At the DD-PBE0 on HSE06 geometries level, Ge on Al's site next to La on Al's site in alpha-Al2O3 (R-3c) (charge 0, spin 1/2, about C1 symmetry, nucleus: Al with 6 O at 1.80 to 2.01 Å, 3.03 Å from the atom with the most spin) (remark: this charge is never the stable one; the isotropic part lacks core polarization) shows an isotropic ²⁷Al hyperfine coupling a of -4.23 MHz and an axial ²⁷Al hyperfine coupling b (A∥ = a + 2b) of 0.48 MHz.
According to transition-state theory on r²SCAN+rVV10 with RPBE's prefactor, a single Nb adatom on the Ni(111) surface (remark: this method missed its lab check on barriers; only a scale, as the barrier is under 3 kT) has a rate per path of hopping in the easiest direction (250 °C) of 1.6e+11 s⁻¹ and a rate per path of hopping in the easiest direction (400 °C) of 3.1e+11 s⁻¹.
At the transition-state theory on RPBE//r²SCAN+rVV10 level, the etch step (*O)3SiCl + HCl(g) + H2O(g) → (*O)2SiCl2 + *OH + H2O(g) (HCl breaking the Si-O back bond, with H2O as the proton's relay) on α-cristobalite SiO2(101) at a single-silanol coverage of 4.9 groups/nm² (cell area 1.63 nm²) (remark: r2SCAN+rVV10 missed its lab check on barriers; a higher saddle may lie on the way; a lower path may exist; a proton is already shared or passed in the adsorbed state) shows a log10 of the rate constant of crossing the barrier in s⁻¹ (from the adsorbed state, 25 °C) of -25.9 and a log10 of the rate constant of crossing the barrier in s⁻¹ (from the adsorbed state, 250 °C) of -8.9.
According to PBEsol ΔSCF on r²SCAN geometries, Al substituting for Hf paired with Li at an interstitial site in monoclinic HfO2 (charge 0, atom: Al with 5 O at 1.82 to 2.01 Å and 1 Li at 2.37 Å, part of the defect) (remark: such values missed their lab check, which had only other elements) has a core-level Al 2p binding-energy shift (relative to Al on Hf's site at charge -1) of 0.07 eV.
At the r2SCAN meta-GGA level, Si3Ge (P-4m2) with V on 6.25% of the Ge sites (7.5×10²⁰ cm⁻³) (ordered alloy, periodic array of neutral dopants, at the undoped r2SCAN lattice, no spin-orbit coupling) (remark: not checked against measurements) shows a theoretical mean energy of the majority-spin impurity band in the gap (above the valence band edge) of 0.26 eV, a theoretical bottom of the majority-spin impurity band in the gap (above the valence band edge) of 0.08 eV, a theoretical top of the majority-spin impurity band in the gap (above the valence band edge) of 0.37 eV, a filling of the majority-spin impurity band in the gap of 2 %, a share on V of the majority-spin impurity band in the gap of 81 % and a share on V's neighbors of the majority-spin impurity band in the gap of 2 %.
According to GGA-PBEsol, rocksalt-structured AlN with 4.17% of its cation sites taken by B and 4.17% by La (σ = 0, single SQS configuration, Al44B2La2N48) (remark: not checked against measurements) has a lattice constant a of 4.131 Å.
According to HSE06 hybrid DFT, Sn substituting for In paired with Zn substituting for In in cubic In2O3 (charge +1, spin 1/2, on the In site with 6 O at a mean 2.19 Å and the In site with 6 O at a mean 2.19 Å, about C1 symmetry, nucleus: O with 3 In at 2.17 to 2.27 Å, with the most spin) (remark: a lower, rearranged state exists) has a net p spin on the atom (in its PAW sphere) of 0.664 electrons.
According to optB88-vdW//rev-vdW-DF2, the bond-breaking step CH3CH2I* → CH2CH2I* + hydrogen adatom on rhodium (111) with a preadsorbed CH2CHCH2 density of 3.0 nm⁻² (supercell area of 1.01 nm²) (remark: the same calculation in rev-vdW-DF2 missed its lab check on clean surfaces' barriers; any barrier to entering the layer is left out) has an energy of the transition state relative to the gas-phase reactant of 0.15 eV.
At the r2SCAN meta-GGA level, W substituting for In in cubic InAl3P4 (P-43m) (chemically ordered alloy) (remark: this charge state isn't settled) shows a distance from the W atom to its nearest neighbour, P (charge 0) of 2.39 Å and a displacement of the W atom from the lattice site (charge 0) of 0.00 Å.
According to RPBE on r²SCAN+rVV10 geometries, a ferroelectric Pca2_1 Hf0.5Zr0.5O2(001) film sandwiched between W(110) electrodes under short-circuit conditions (8 cation planes thick, ordered alloy, bcc W strained to fit the film, single domain, polarization counted from cubic fluorite, with Ga in place of all the outermost cations and 1/2 O removed for each outermost cation at its top interface, polarized away from the top interface) (remark: not checked against measurements; an interface reacted) has an out-of-plane electric field in the film (negative if it opposes the polarization) of -4.7 MV/cm.
At the HSE06 hybrid DFT level, Mn substituting for Ga in monoclinic InGaZnO4 (P2/m) (Ga and Zn ordered in rows, charge -1, spin 5/2, about Cs symmetry, nucleus: Zn with 4 O at 1.93 to 2.01 Å, 3.33 Å from the atom with the most spin, mean of 2 alike) (remark: the sign means little, as η is near 1) shows a quadrupole coupling eQVzz/h of ⁶⁷Zn of -8.96 MHz and a field-gradient asymmetry η of 0.93.
At the LAK ΔSCF on r²SCAN geometries level, a metal with a share of the trapped electrons at an O vacancy holding one H (charge -1; with two electrons trapped on metals) in amorphous InZnO_x (In/Zn = 1/3) (remark: not checked against measurements; a learned potential made the glass; without the cell's charged background, about 0.2 eV higher per unit of positive charge; most sites may ionize in a larger cell; some sites aren't minima in HSE06; some sites include a lasting rearrangement of the glass; most sites are probably less stable than at charge +1) shows a core-level In 3d binding-energy shift (relative to its element's mean in the defect-free film, mean over 21 sites where that is In) of -0.44 eV, a core-level In 3d binding-energy shift (relative to its element's mean in the defect-free film, lowest of 21 sites where that is In) of -0.91 eV, a core-level In 3d binding-energy shift (relative to its element's mean in the defect-free film, highest of 21 sites where that is In) of -0.02 eV, a core-level In 3d binding-energy shift (relative to its element's mean in the defect-free film, mean over the 3 sites where it's bonded to 3 O) of -0.28 eV, a core-level In 3d binding-energy shift (relative to its element's mean in the defect-free film, mean over the 11 sites where it's bonded to 4 O) of -0.49 eV and a core-level In 3d binding-energy shift (relative to its element's mean in the defect-free film, mean over the 3 sites where it's bonded to 5 O) of -0.48 eV.
At the LAK on r²SCAN geometries level, an O atom (bonded to 3 In and 1 Zn at 1.97 to 2.22 Å) in amorphous In-Zn oxide (In:Zn = 1:1) (defect-free, quenched sample 7) (remark: such values missed their lab check; a learned potential made the glass) shows a quadrupole coupling C_Q of ¹⁷O of -2.41 MHz.
According to r2SCAN meta-GGA, an O atom (bonded to 3 Ga; 2.69 Å from the defect) at an O vacancy holding two H (charge 0; as two H on metals; the missing O was bonded to 1 In and 2 Ga; nearest metals Ga at 2.0 Å, In at 2.0 Å, Ga at 2.4 Å, Ga at 3.0 Å and Ga at 3.2 Å) in amorphous In-Ga oxide (In:Ga = 1:5) (remark: not checked against measurements; a learned potential made the glass; with the core hole its sign may differ) has an initial-state O 1s binding-energy shift (relative to its element's mean in the defect-free film) of 0.65 eV and an initial-state O 1s binding-energy shift (relative to the same atom without the defect) of 0.40 eV.
At the LAK on r²SCAN geometries level, an O atom (bonded to 3 In and 1 Ga; 2.90 Å from the defect) at interstitial H (charge +1; as a hydroxyl; nearest metals Ga at 2.5 Å, In at 2.6 Å, Ga at 2.6 Å, In at 2.7 Å and In at 2.8 Å) in amorphous oxide with a metal composition of In:Ga:Zn = 3:2:1 (remark: such values missed their lab check; a learned potential made the glass) shows a quadrupole coupling C_Q of ¹⁷O of -1.19 MHz.
According to r2SCAN meta-GGA, Bi on Si's site in MoSi2 (I4/mmm) (rich limits set by the pure elements or spontaneous vacancies, ignoring other compounds) (remark: not checked against measurements; may not be converged with the cell's size) has a solution energy (Mo-rich, Bi from bulk Bi) of 3.40 eV and a solution energy (Si-rich, Bi from bulk Bi) of 4.10 eV.
At the r2SCAN meta-GGA level, Y on Cd's site in zinc-blende CdTe (F-43m) (charge +1) shows a Bader charge of Te (mean over 3 atoms 2.9 Å from the defect's centre) of -0.84 e, a Bader charge of Te (one atom 3.0 Å from the defect's centre) of -0.84 e and a Bader charge of Cd (mean over 11 atoms 4.7 Å from the defect's centre) of 0.60 e.
According to r2SCAN meta-GGA, Cr on C's site in C (Fd-3m) (in its lowest form at each charge) has a relaxation volume (charge -1, Fermi level at the valence band top) of 10.2 Å³, a relaxation volume (charge -1, Fermi level at the conduction band bottom) of 9.4 Å³, a slope of the formation energy with tensile biaxial strain in the (001) plane (charge -1, Fermi level at the valence band top, minimum over orientations) of -542 meV/%, a slope of the formation energy with tensile biaxial strain in the (001) plane (charge -1, Fermi level at the valence band top, maximum over orientations) of -460 meV/%, a slope of the formation energy with tensile strain under uniaxial stress along [110] (charge -1, Fermi level at the valence band top, minimum over orientations) of -267 meV/% and a slope of the formation energy with tensile strain under uniaxial stress along [110] (charge -1, Fermi level at the valence band top, maximum over orientations) of -227 meV/%.
According to r²SCAN ΔSCF on r²SCAN+rVV10 geometries, a surface Ni atom (bonded to 4 Si, and to Cl of the adsorbate; 0.2 Å above the adsorbate-free surface's top heavy atom) beside intact adsorbed AlMeCl2 on bare NiSi(010), in the setting Pnma, whose b is the shortest axis (coverage 0.89 per nm²) (remark: its lab check passed, but had no case like this; the thin slab distorts; the surface is metastable, as it has a lower form; its calibration, in a metal, may not carry over; at best metastable, as a reacted form is lower) has a core-level Ni 2p3/2 binding energy (from the Fermi level, calibrated to one measured line) of 852.89 eV.
According to RPBE//rev-vdW-DF2, adsorbed CH3OH on Me-amd-precovered (2.4 nm⁻²) Ru(10-15) (1.69 nm² cell, Me-amd: N,N'-dimethylacetamidinate) (remark: the same calculation in rev-vdW-DF2 missed its lab check on clean surfaces; the clean surface's cell may differ in width) has a change in adsorption energy from the clean surface (positive if weaker) of 0.68 eV.
According to DFT-LDA, the layered Ruddlesden-Popper perovskite Sr4Zr3O10 (0% biaxially strained (001) film, P21/c structure, axes as in the high-symmetry RP parent cell, a ≤ b) (remark: not checked against measurements; the Ruddlesden-Popper cell can't hold tilts that may lower it) has a lattice constant a of 4.065 Å, a lattice constant b of 4.065 Å, a lattice constant c of 28.707 Å, a volume per formula unit of 237.21 Å³, a mean bond angle at the anions that join octahedra of 155.4 degrees and a largest deviation of a cell angle from 90° of 0.4 degrees.
According to HSE06 hybrid DFT, Mg substituting for Ga paired with F at an interstitial site in GaN (charge -1, spin 1/2, about Cs symmetry, nucleus: N with 3 Ga at 1.89 to 1.95 Å, with the most spin) has a net p spin on the atom (in its PAW sphere) of 0.537 electrons.
According to r2SCAN meta-GGA, orthorhombic antipolar HfO2 (space group No. 61, Pbca) containing silver on 6.25% of its cation sites and charge-balancing oxygen vacancies on 4.69% of its O sites (σ = 0, single SQS configuration, Hf30Ag2O61) (remark: not checked against measurements) has a shortest edge of the pseudocubic cell of 5.000 Å, a middle edge of the pseudocubic cell of 5.110 Å and a longest edge of the pseudocubic cell of 5.229 Å.
At the PBEsol on r²SCAN geometries level, Li dissolved in cubic NiSi2 (Fm-3m) (rich limits from the elemental reference phases or the onset of spontaneous vacancy formation, neglecting secondary compound phases) (remark: the same calculation in r2SCAN missed its lab check; may not be converged with the cell's size; this route is in doubt) shows an equilibrium activation energy of diffusion by Si vacancies, from its most stable site (Ni-rich) of 1.61 eV and an equilibrium activation energy of diffusion by Si vacancies, from its most stable site (Si-rich) of 2.29 eV.
According to PBEsol on HSE06 geometries, La on Hf's site next to W on Hf's site in HfZrO4 (Pc) (polar orthorhombic phase, Hf and Zr in alternate (001) planes, charge -2, spin 3/2, about C1 symmetry, nucleus: La with 8 O at 2.23 to 3.00 Å, part of the defect, 3.44 Å from the atom with the most spin) (remark: hardly checked against measurements for such a metal; the isotropic part lacks core polarization) has an isotropic ¹³⁹La hyperfine coupling a of -0.07 MHz and an axial ¹³⁹La hyperfine coupling b (A∥ = a + 2b) of -0.13 MHz.
According to r²SCAN+rVV10//rev-vdW-DF2, the reaction HF* → F* + H* on Si-terminated PtSi(011) (axes b < a < c) precovered with 5.7 F per nm² (supercell area of 1.58 nm²) (remark: the same calculation in rev-vdW-DF2 missed its lab check on clean surfaces' barriers; the surface itself rearranges; counts from the reactant's rearranged layer; the top may be too high, as its layer is in a higher form than the reactant's) has an energy of the transition state relative to the gas-phase reactant of 0.90 eV and an energy of the transition state less that on the clean surface, both relative to the gas of 0.94 eV.
According to r2SCAN meta-GGA, the (111) surface of FeAl (Pm-3m) (16.4 Å slab, relaxed in the 1×1 cell, cut between atomic planes 0.82 Å apart, with Fe outermost on one side and Al on the other, on the side cut with Fe outermost, for the outermost Fe atom) (remark: a lower, probably false magnetic state was set aside) has an outward displacement from the bulk site of -0.26 Å, a lateral displacement from the bulk site of 0.00 Å, a Bader charge of -1.21 e and a shortest Fe-Al distance of 2.292 Å.
According to r2SCAN meta-GGA, a Si vacancy near the interface of HfO2/SiO2 on Si(110) (0.6 Å into the Si from interface 4, the lower (110) face of Si against SiO2, at a site bonded to 1 O + 3 Si) (remark: one site in one model; one charge is only metastable; the defect moves or rebonds away from this site; includes a wider rearrangement of the stack; not converged with the cell's size; the same calculation in HSE06 missed its lab check) has a transition level above valence band of Si (+2/0) of -0.22 eV, a transition level above valence band of Si (+1/0) of -0.50 eV, a transition level above valence band of Si (0/-2) of 1.17 eV and a transition level above valence band of Si (-1/-2) of 0.92 eV.
At the GGA-PBEsol level, the band of the C-H stretch of CH3 bonded to three Mo (one mode per cell) at the reacting site after the step AlMe2(OiPr) → AlMe(OiPr)* + Me* on clean Mo(110) surface (1.1 nm² surface cell) (remark: not checked against measurements; the product may have lower forms) shows an infrared intensity (per cell, field normal to the surface) of 0.2 km/mol.
According to DD-r²SCAN, Pt on a lattice site paired with F at an interstitial site in Si (total spin moment of 1 μB in the 0 charge state and 0 μB in the -1 charge state, with a metastable structure in the -1 charge state) (remark: such values missed their lab check) has a relaxation energy (charge 0, from the geometry of charge -1) of 0.14 eV, a Huang Rhys factor (charge 0, from the geometry of charge -1) of 8.2, an effective phonon energy (charge 0, along the 0/-1 configuration coordinate) of 17 meV, a relaxation energy (charge -1, from the geometry of charge 0) of 0.12 eV, a Huang Rhys factor (charge -1, from the geometry of charge 0) of 7.7 and an effective phonon energy (charge -1, along the 0/-1 configuration coordinate) of 16 meV.
At the ωB97M-V without VV10//ωB97X-D3(BJ) level, gaseous Hf(vinyl)(NMe2)3 (name: tris(dimethylamido)(vinyl)hafnium) (remark: not checked against measurements) shows a mean static electronic polarizability of 25.8 Å³.
At the GGA-PBEsol level, a single Co adatom on the Co/Cu(100) surface alloy with 25% Co in the top layer (remark: a lower site may have been missed; the added element's arrangement is assumed) shows a distance to the nearest Cu atom (at the easiest hop's saddle) of 2.23 Å, a height above the clean surface's outermost atom (at the easiest hop's saddle) of 1.68 Å, a Bader charge (at the easiest hop's saddle) of 0.15 e and a magnitude of its Hirshfeld spin moment (at the easiest hop's saddle) of 2.08 μB.